DFT results

With harmonic transition-state theory on optB88-vdW//rev-vdW-DF2, we obtain for *CH3C(C)O → *CH2C(C)O + *H over Mo(110) (remark: the same calculation in rev-vdW-DF2 missed its lab check on barriers) a 200 °C forward rate constant, log10(k/s⁻¹) of 7.1, a 300 °C forward rate constant, log10(k/s⁻¹) of 8.0, a 400 °C forward rate constant, log10(k/s⁻¹) of 8.7 and a log10 of the reverse rate constant in s⁻¹ at 300 °C, per site at unit coverages of 5.8.
With ωB97M-V//ωB97X-D3(BJ), we obtain for the gas-phase dissociation V(SH)4 → V(SH)3 + SH (remark: not checked against measurements; unsure, as CCSD(T) disagrees) a BDE(0 K) of 2.36 eV.
With r2SCAN+rVV10, we obtain for the reaction O-GaCl2* + H2O → O-GaCl(OH)* + HCl (co-reactant's ligand exchange; following O-H* + GaCl3 → O-GaCl2* + HCl; the grafted Ga is bonded to one O and one OH of the surface) on OH-terminated amorphous InGaZnO4 (6.9 OH nm⁻²) (simulation cell of area 1.16 nm²) (remark: one patch of a glass that a learned potential made; so low a frequency is only rough) a transition-state ν_imag (lower bound) of 150 cm^-1.
With r2SCAN on HSE06 geometries, we obtain for Mn_Hf in monoclinic HfO2 in P21/c (charge +2, spin 5/2, about C1 symmetry, nucleus: Mn with 6 O at 1.83 to 2.05 Å, part of the defect and with the most spin) (remark: transition-metal guests' couplings missed their lab check; the orbital term is left out, and may be large) a ⁵⁵Mn Fermi contact parameter of -70.1 MHz and a ⁵⁵Mn anisotropic hyperfine coupling b (A∥ = a + 2b) of 3.43 MHz.
With ωB97M-V/SMD//B3LYP-D4 with 12 explicit outer waters plus a DLPNO-CCSD(T) correction found without them, we obtain for the aqueous equilibrium [SnF3]⁻ + F⁻ ⇌ [SnF4]²⁻ (remark: the same calculation in ωB97M-V/SMD missed its lab check; the method's mean absolute error on like measurements is 2.3 log units) a log K for binding at 25 °C of -1.5.
With r²SCAN, we obtain for an O atom (bonded to 1 In and 3 Zn; to 2 In and 2 Zn without the defect; 3.37 Å from the defect) at an O vacancy holding one H (charge -1; as H on metal; the missing O was bonded to 1 In and 2 Zn; nearest metals Zn at 1.8 Å, Zn at 2.0 Å, In at 2.2 Å, In at 3.2 Å and Zn at 3.3 Å) in a-InZnO (In:Zn = 1:2) (remark: not checked against measurements; a learned potential made the glass; it may ionize in a larger cell; metals trap two of the electrons, and in HSE06 such forms are almost never as stable as charge +1; without the cell's charged background, about 0.2 eV higher per unit of positive charge; with the core hole its sign may differ) an initial-state ΔBE(O 1s) vs. the O mean in the defect-free film of 0.11 eV and an initial-state O 1s core-level binding energy shift relative to the same atom in the defect-free structure of -0.04 eV.
Calculations on Au2 Ca5 in C2/c (r2SCAN-relaxed structure, b < c < a) with PBEsol + Boltzmann transport with a constant relaxation time (remark: the same calculation in r2SCAN missed its lab check on Hall coefficients for a constant mean free path; the mean Hall coefficient's sign depends on the scattering that is assumed) yield a direction-averaged initial slope dρ_H/dB of the ordinary Hall resistivity at 295 K (negative if electron-like) of 0.026 ×10⁻¹⁰ m³/C.
With transition-state theory on optB88-vdW//r2SCAN+rVV10, we obtain for the reaction N-H* + MoO2Cl2 → N-MoO2Cl* + HCl on NH-terminated TiN(111) (a full NH monolayer on the sites of the next N layer) (surface cell area 0.93 nm², p = 10 Pa) (remark: r2SCAN+rVV10 missed its lab check on sticking probabilities) a log10 of the backward rate constant (s⁻¹) at 250 °C of -1.1 and a log10 of the reaction probability at 250 °C of -6.3.
With r²SCAN, we obtain for an extra Si atom in amorphous Ti42C17N41 (relaxed from the largest voids, mean over sites) (remark: this method missed its lab check; a learned potential made the glass; some hops don't start from their lowest state; single hops understate the barrier to diffusion) a minimum migration energy for one hop of 1.03 eV and an E_sol at the TS of the minimum-barrier hop (vs. bulk Si) of 1.43 eV.
Calculations on La1 Mg2 Ni1 in Cmcm (r2SCAN-relaxed structure, a < c < b) with r2SCAN + spin-orbit coupling yield an areal ballistic conductance for transport normal to the (111) plane of 0.440 ×10¹⁵ S/m².
With RPBE//rev-vdW-DF2, we obtain for CH3NH2* on Al-terminated RuAl(100) (remark: the same calculation in rev-vdW-DF2 missed its lab check on binding energies; the program warned about an electronic state) a Gibbs adsorption energy within the harmonic approximation at 200 °C and 10 Pa of 0.64 eV, a Gibbs adsorption energy within the harmonic approximation at 300 °C and 10 Pa of 0.88 eV and a Gibbs adsorption energy within the harmonic approximation at 400 °C and 10 Pa of 1.12 eV.
Calculations on the gas-phase reaction Rh(Me-amd)3 + H2 → RhH(Me-amd)2 + HMe-amd (Me-amd: N,N'-dimethylacetamidinato) with ωB97M-V//PBE0-D3(BJ) (remark: not checked against measurements) yield a reaction enthalpy at 298 K of 31.6 kJ mol⁻¹, a reaction Gibbs free energy at 298 K and 1 bar of 12 kJ mol⁻¹, a reaction Gibbs free energy at 500 K and 1 bar of -3 kJ mol⁻¹ and a reaction Gibbs free energy at 700 K and 1 bar of -18 kJ mol⁻¹.
Calculations on C1 Ga1 V2 in P63/mmc with RPBE (remark: not checked against measurements) yield an areal ballistic conductance for transport normal to the (0001) plane of 0.448 ×10¹⁵ S/m², an areal ballistic conductance for transport normal to the (10-10) plane of 0.664 ×10¹⁵ S/m², an areal ballistic conductance for transport normal to the (11-20) plane of 0.667 ×10¹⁵ S/m², an areal ballistic conductance for transport normal to the (10-11) plane of 0.663 ×10¹⁵ S/m² and a ⟨G/A⟩ in the ballistic limit, averaged over all plane normals of 0.615 ×10¹⁵ S/m².
Calculations on a nearest-neighbor C_O–C_O pair in α-Al2O3 in R-3c (charge -1, C1 symmetry, local vibrational mode: the 2nd highest of 2) with r²SCAN (remark: may lie within the host's longitudinal optical band) yield a fraction of the mode's kinetic energy on a nearby O atom of 0.36, a kinetic energy distribution (KED) fraction for one of the two C atoms in the defect of 0.31, a proportion of the vibrational mode's kinetic energy carried by the other atom of the defect's C pair of 0.11, a fraction of the mode's kinetic energy on a nearby Al atom of 0.08, a squared amplitude of the normalised mass-weighted eigenvector on one Al atom at a distance of 1.93 Å from the defect C of 0.04 and a polar angle θ of the displacement relative to c (one C of the two in the defect) of 49 deg.
With optB88-vdW//rev-vdW-DF2, we obtain for dissociation of adsorbed AlCl2 into AlCl* and Cl* on Al-terminated θ-CuAl2(001) (remark: this method puts whole depositions too far uphill) a reaction energy E_rxn, non-interacting separate adsorbates of 0.29 eV.
Calculations on the reaction Si-N + HF → Si-F + H-N of one molecule with one Si-N bond in silicon-rich a-SiN:H ([H] = 13 at.%, cell composition Si52N56H16) (at one 1.79 Å bond picked for a low product, with the attacked Si bonded to 3 N and 1 Si, and the leaving N to 3 Si at angles of 111° and 128° to the bond) with transition-state theory on r2SCAN+rVV10 (remark: not checked against measurements; the glass is a bond-switching model; the highest of 2 saddles; no tunnelling or back reaction) yield a log10 of the pre-exponential factor in s⁻¹ at 25 °C, including the zero-point contribution of 12.6, a common logarithm of the rate constant in s⁻¹ at T = 400 °C, given a molecule neighboring the bond of 9.6, a log₁₀ of the pseudo-first-order rate constant per bond in s⁻¹, in equilibrium with gas at 1 bar and 400 °C of 4.2, a log10 of the pre-exponential factor in s⁻¹ at 400 °C, including the zero-point contribution of 12.6, a common logarithm of the rate constant in s⁻¹ at T = 900 °C, given a molecule neighboring the bond of 10.8 and a log₁₀ of the pseudo-first-order rate constant per bond in s⁻¹, in equilibrium with gas at 1 bar and 900 °C of 4.7.
Calculations on a Zn atom (bonded to 4 O at 1.93 to 2.14 Å) in amorphous In-Ga-Zn-O (In:Ga:Zn = 5:1:6) (pristine, quenched model 3) with r2SCAN with semicore states (remark: such values missed their lab check; a learned potential made the glass) yield an electric quadrupole interaction constant C_Q(⁶⁷Zn) of -17.8 MHz.
With r2SCAN on r2SCAN+rVV10 geometries, we obtain for a C atom (in C4F5; bonded to 2 C, and to Si of the surface) of reacted hexafluorobutadiene (split into C4F5 (on Si) and F (on Si)) on Si(100)-(2×1):H,OH with one of each on every dimer and all OH along the same edge of the row (areal coverage of 0.85 per square nanometer) (remark: other products may be lower) a Bader atomic charge q(C) in the electronic ground state of -0.19 e, a Bader charge on C in the core-hole state, including the charge of the hole of -1.35 e and a gain in QTAIM electron population of the adsorbate due to the core hole (exaggerates the charge transfer) of 0.26.
Calculations on the O atom (of those within 4 Å) whose 1s level changes most at an O vacancy (charge 0) in amorphous In-Ga-Zn-O (In:Ga:Zn = 1:1:4) with LAK ΔSCF on r2SCAN geometries (remark: not checked against measurements; a learned potential made the glass; some sites may ionize in a larger cell; some sites include a lasting rearrangement of the glass) yield an average O 1s binding energy shift of 16 sites with respect to the O average in the defect-free film of -0.07 eV, an O 1s chemical shift with respect to the average O 1s binding energy in the defect-free film, lowest of 16 sites of -0.62 eV, a maximum ΔEB(O 1s) over 16 sites, referenced to the mean for O in the defect-free film of 0.43 eV, a 1σ spread of the O 1s core-level binding-energy shift over 16 sites of 0.33 eV, a relative O 1s binding energy (O mean in the defect-free film set to zero), mean across the 4 sites with 1 Ga + 3 Zn coordination of 0.11 eV and an avg. ΔBE(O 1s) (4 sites bonded to 4 Zn, vs. mean O BE of the defect-free film) of -0.10 eV.
Calculations on a C atom (bonded to H and 2 C; one of 2 alike) of intact adsorbed MgCp2 on TiSi2(001) (Strukturbericht C54, clean surface) (areal coverage of 0.64 per square nanometer) with r2SCAN+rVV10 (remark: the thin slab distorts; the surface is metastable, as it has a lower form; partly dissociated, with a bond stretched by over 18%) yield a d(C–H) of 1.08 angstrom, a lower end of the C–C bond-length range of 1.39 angstrom, a length of the longest carbon–carbon bond of 1.42 angstrom and a height above the topmost non-hydrogen atom of the adsorbate-free surface of 3.0 angstrom.
With r²SCAN, we obtain for P-for-Si substitution at the (011) twin boundary of MnP-structure NiSi (3.01 solutes per nm² of boundary) a shortest P-Ni contact of 2.19 angstrom, a shortest P-Si contact of 2.63 angstrom, a Bader charge of the P solute of -0.34 e and a solute-induced expansion normal to the boundary (relative to the clean boundary) of 0.02 angstrom.
With ωB97X-D3(BJ), we obtain for the gas-phase reaction Rh(CH2CHCH2)3 + H2O2 → Rh(CH2CHCH2)2(OOH) + CH3CHCH2 an activation entropy ΔS‡ at 298 K and 1 bar for the singlet pathway from isolated reactants of -174.5 J/(mol K) and a zero-point energy of the singlet transition state relative to the separated reactants of -6.3 kJ mol⁻¹.
With r2SCAN+rVV10//rev-vdW-DF2, we obtain for the MoSi2(10-11) surface reaction MoOI4* → MoI4* + O* (hexagonal crystal structure, Si-terminated slab) (remark: this method puts whole depositions too far uphill; the surface itself rearranges) a reaction energy E_rxn, non-interacting separate adsorbates of -0.81 eV.
With ωB97M-V/SMD//B3LYP-D4 with no outer waters and a literature proton hydration energy, we obtain for the loss of H⁺ from the neutral complex [WO(OH)3(H2O)2] to give [WO(OH)4(H2O)]⁻ in water (remark: this method missed its lab check; the method's mean absolute error on like measurements is 4.1 log units) a pKa value at 25 °C of 1.9 and a standard free energy of reaction (ΔG°_r, 25 °C) of 11.1 kJ mol⁻¹.